Within revTPSS, Nb2O5 (Pbam) (+1% axial strain along [010] at fixed cross-section) is found to have a hole effective mass (harmonic mean over directions) of 4.026 m0. Within DFT-PBEsol, an isolated sheet of TaSnS3Se (in-plane strain: +4%, biaxial) is found to have a density of states N(E) averaged over approximately EF ± 0.2 eV of 0.332 states/eV per atom, an energy difference ΔE with respect to the unstrained lattice of 26.00 meV/atom and a mean in-plane stress (σxx + σyy)/2 (negative in compression) of 2.615 N/m.